formula, symmetry, system, method, remark, result, lab value
Hf₂Pd, "I4/mcm, #140", (101) face, DFT-r2SCAN, -, γ_surf 1.93 J/m², -
spinel CdRh₂O₄, -, -, r²SCANh, -, electronic contribution to the dielectric constant 6.27; lowest optical phonon frequency at Γ 126 cm⁻¹; highest Γ-point phonon frequency including LO–TO splitting 652 cm⁻¹, -
spinel ZnSc₂O₄, -, -, DFT-r2SCAN, -, total (electronic + ionic) dielectric constant 15.5, -
Ag3SnTe3, R-3, (11-20) surface, r²SCAN+rVV10, -, vacuum work function 4.95 eV, -
La₃InTe₆, "P2₁2₁2, #18", -, "r²SCAN+rVV10, without spin-orbit coupling, over all directions", -, conduction-band effective mass 0.54 m_e, -
Mo2C, P-31m, (11-21) surface, DFT-r2SCAN, -, vacuum work function 4.67 eV, Mo2C (phase not stated): work function = 4.74 eV
Ca₃WO₆, "R3̄, #148", (213̄4) face, r²SCAN+rVV10, -, γ_surf 1.20 J/m², -
SrPdIn₄, "Cmcm, #63", -, DFT-r2SCAN, -, compression modulus 56 GPa, -
Pr₃Pt₄, "R3̄, #148", -, DFT-r2SCAN, -, intrinsic coherence length ξ_0 from r²SCAN 3115 nm; clean-limit London penetration depth (r2SCAN) 86 nm; λ⟨ω²⟩ 38 meV²; ω_log (r2SCAN) 8.1 meV, -
LiSr₃Tl, "Cmcm, #63", -, DFT-PBEsol, -, mass density 4.28 g/cc; E_compound − E_competing phases 15 meV per atom; total density of states (TDOS) at E_F 0.83 per eV per atom, -
Tl₂SnSb₂S₆, "P3̄, #147", -, "HSE06 with spin-orbit coupling where it matters, averaged at 300 K", -, ⟨m_h*⟩ (HSE06) 1.51 m_e, -
Mg₅Ta₃N₈, "R3̄m, #166", "wavelength: 633, thickness: 10", DFT-r2SCAN, -, "minimum plasma energy over polarizations 2.70 eV; principal plasma energy ratio ħω_p,mid/ħω_p,max 1; spectral width of the transparent region above the lowest plasmon frequency 0.25 eV; R at 633 nm 17 %; negative of the ratio of the real to the imaginary part of the permittivity at 633 nm 0.00; L* value 53", -
KCu₄As₂, "R3̄m, #166", -, r²SCAN+rVV10, -, formation energy per atom -0.22 eV per atom, -
K₃B₅O₈(OH)₂, "C2, #5", -, r²SCANh, -, mean atomic volume 11.7 A^3/atom, -
Cu₂MgSiO₅, "C2/m, #12", -, r²SCAN+U, -, formation energy per atom -2.09 eV per atom, -
HfSnS₃, "Pnma, #62", "temperature: 300, carriers: holes, doping: 19", strained cells' stresses (r²SCAN+rVV10), -, P-wave modulus (AMSET input) 61 GPa, -
PbCuAsO₄, "P2/c, #13", -, HSE06+D3, -, formation energy per atom -1.12 eV per atom, -
columbite-type MgNb₂O₆, -, (211) face, DFT-r2SCAN, -, γ_surf 1.10 J/m², -
AgCuGeSe₃, "Cc, #9", -, DFT-HSE06, -, formation energy per atom -0.31 eV per atom, -
Na₃Sr₂TaO₆, "C2/m, #12", -, PBE0, -, calculated smallest direct gap 5.99 eV; mass density 5.03 g/cc; E_compound − E_competing phases 14 meV per atom, -
LaYTe₃, "Cmcm, #63", -, DFT-r2SCAN, -, compression modulus 50 GPa, -
YPd₂Ga, "Pnma, #62", -, "r²SCAN, with independent particles", -, thin-film extinction coefficient (k) at λ = 193 nm 1.63; film refractive index at 193 nm 1.37, -
sulvanite-type Cu₃TaTe₄, -, -, HSEsol, -, calculated smallest direct gap 2.26 eV; calculated SOC-corrected band gap 1.63 eV; mass density 7.08 g/cc; E_compound − E_competing phases -78 meV per atom, -
chalcopyrite BeGeP₂, -, -, "PBEsol, with the gap widened to HSE06's", -, electronic dielectric constant with a scissor shift to the HSE06 band gap 9.3; ε_static (E_g widened to the HSE06 value) 10.5, -
ScGaO₃, "P6₃cm, #185", -, DFT-r2SCAN, -, formation energy per atom -2.97 eV per atom, -
Ba₂OTe, "P4/nmm, #129", -, HSEsol, -, calculated smallest direct gap 1.52 eV; calculated SOC-corrected band gap 1.37 eV; mass density 4.86 g/cc; E_compound − E_competing phases 233 meV per atom, optical gap = 3.0 eV (approximate value)
HfCuSiAs, "P4/nmm, #129", (111) face, DFT-PBEsol, -, γ_surf 1.61 J/m², -
KGdCuO₃, "C2/m, #12", "temperature: 300, mass of: K, mass: 133.0", "Boltzmann equation in the hybrid HSE06, with K's mass set to 133", without scattering by spins, "⟨κ_l⟩ (300 K, BTE, HSE06, one element assigned a different mass) 4.28 W/mK; lattice thermal conductivity along the most conductive direction at 300 K from the Boltzmann transport equation (HSE06, atomic mass of one element changed) 6.20 W/mK; lattice thermal conductivity along the least conductive direction at 300 K (BTE, HSE06, atomic mass of one element changed) 2.09 W/mK; κ_ph along the most conductive direction divided by κ_ph along the least conductive at 300 K (Peierls–Boltzmann equation, HSE06, one element's mass artificially changed) 2.96; directionally averaged lattice thermal conductivity of the isotopically pure crystal at 300 K from the Boltzmann transport equation using HSE06, with an altered atomic mass for one element 4.32 W/mK; κ_lat(300 K) along the a axis from the BTE with HSE06 force constants and mass substitution on one element 4.54 W/mK", -
NaPt₄Cd₈, "I4/mmm, #139", -, DFT-r2SCAN, -, mass density 10.95 g/cc; E_compound − E_competing phases 2 meV per atom; E_coh 2.85 eV per atom; total density of states (TDOS) at E_F 0.32 per eV per atom, -
Sc₅Se₆, "C2/m, #12", -, DFT-r2SCAN, -, "London magnetic penetration depth of the defect-free crystal (r2SCAN plus any SOC correction) 59 nm; ξ_clean (r²SCAN, incl. spin-orbit coupling correction, if any) 2075 nm; λ⟨ω²⟩ (r2SCAN, with any SOC correction) 168 meV²; logarithmic moment ω_log of the Eliashberg spectral function at the r2SCAN level, after any spin-orbit correction 18.8 meV; depairing current density J_d of the defect-free crystal 1.38 MA/cm²", -
Bi2SnTe4, R-3m, "temperature: 600, bands: hse06", "Boltzmann transport at a constant relaxation time (r²SCAN's bands fitted to HSE06's, with spin-orbit coupling)", -, undoped Seebeck coefficient at 600 K 95 μV K⁻¹, -
Y₂AsS, "R3̄m, #166", -, DFT-r2SCAN, -, mass density 5.16 g/cc; E_compound − E_competing phases 2 meV per atom; total density of states (TDOS) at E_F 0.30 per eV per atom, -